orthorhombic Al$_{3}$GaFe$_{4}$ (Pmmm), substitutional Zn on the Fe site (next to 6 Al and 2 Ga), 6.25% Zn by BEEF-vdW => density of states N(E) averaged over approximately E$_{F}$ ± 0.4 eV 1.015 states/eV per atom, near-E$_{F}$ spin polarization -48.64 %, M$_{tot}$ per cell 8.199 μB, largest on-site spin moment 1.213 μB
trigonal Sn$_{7}$Ti$_{10}$ (P-31m), substitutional Mo on the Ti site (14-fold site), 1 in 20 by GGA-PBEsol => density of states N(E) averaged over approximately E$_{F}$ ± 0.4 eV 0.824 states/eV per atom
Ag8Au2Sn2Bi3Sb (Fmm2) by GGA-PBEsol => formation energy from the elements 0.06 eV per atom
hexagonal TlBaSb(10-10) surface (P6$_{3}$mc), 12.6 Å film by GGA-PBEsol => average distance from each atom to its closest neighbor 3.136 angstrom, vertical distance between the film's topmost and bottommost nuclei 11.37 angstrom, minimum interatomic distance 3.014 angstrom
Ge2SiC (R3m), neutral Si-on-C antisite, 28-atom cell by r²SCAN => maximum change in position of a host atom 0.355 angstrom
tetragonal WCo$_{2}$Si$_{3}$ (P-4m2), substitutional Mo on the W site, 1 in 4 by rSCAN (remark: doubtful: it includes the strain energy of another functional's geometry) => ΔE$_{sub}$ -0.27 eV
ordered InGa0.5Al0.5Se3 (C2/c) by HISS => calculated band gap E$_{g}$ 1.80 eV
triclinic Sn$_{7}$GaSi$_{6}$Ge$_{10}$ (P1), middle pair by GGA-PBEsol (remark: doubtful) => density of states N(E) averaged over approximately E$_{F}$ ± 0.4 eV 0.126 states/eV per atom, pair binding energy (negative = bound) 0.133 eV
rhombohedral BiMoF$_{6}$ (R-3) by PET-OMat-S (machine-learned potential) (remark: doubtful: it relaxed to a cell whose proportions differ from the given one's by over 8%) => softest optical mode frequency at q = 0 (negative if unstable) 61.71 cm⁻¹
trigonal InYMg (P31m), substitutional Cd on the Mg site, 1 in 9 by HSE => ΔE$_{sub}$ -0.11 eV
BeAg2SiSe4 (I-4) by GGA-PBEsol => hole eff. mass (directional harmonic avg.) 0.336 m_e, Voigt–Reuss–Hill shear modulus 20.05 GPa, VRH Young's modulus 54.60 GPa, single-crystal elastic constant C11 91.03 GPa, single-crystal elastic constant C12 58.50 GPa, single-crystal elastic constant C13 55.68 GPa
cubic Ca$_{3}$SrO$_{4}$ (Pm-3m), substitutional Sc on the Sr site, 1 in 4 by HSE (remark: doubtful) => M$_{tot}$ per cell 0.249 μB, largest on-site spin moment 0.071 μB
monoclinic Mo$_{5}$V$_{3}$N$_{8}$ (P2/m), neutral vanadium on the Mo site (site 1 of 4), 32-atom cell, from the pure elements by GGA-PBEsol => formation energy E$_{f}$ -1.48 eV
monoclinic W$_{3}$Ta$_{4}$ (Cm) by GGA-PBEsol => density of states N(E) averaged over approximately E$_{F}$ ± 0.2 eV 0.765 states/eV per atom, Voigt–Reuss–Hill shear modulus 86.61 GPa, VRH Young's modulus 233.0 GPa, Poisson's ratio (Voigt–Reuss–Hill average) 0.345, longitudinal sound velocity v$_{l}$ (polycrystalline) 4.498 km s⁻¹, speed of sound (shear waves, polycrystal) 2.186 km s⁻¹
SrPtSb (P-6m2), (11-20) surface, 4.5 Å film by HSE (remark: doubtful: it includes the strain energy of another functional's geometry) => surface energy 0.73 J m⁻²
cubic Al$_{2}$IrCr (Fm-3m) by HSE => total magnetic moment per atom 0.82 μ_B/atom